Computed values

AlZr3Ti2 (space group P4/mmm) was studied in r²SCAN (remark: doubtful), where its ab-plane electron-phonon resistivity at 300 K equals 81.15 μΩ cm, its c-axis ρe-ph at 300 K equals 136.5 μΩ cm, its λe-ph equals 1.438 and its conduction-electron mean free path at 300 K equals 1.273 nm.
hexagonal Cu2LaSi3 (space group P6/mmm) was studied in DFT-LDA, where its min. optical phonon freq. at Γ (imag. as negative) equals 111.5 cm-1.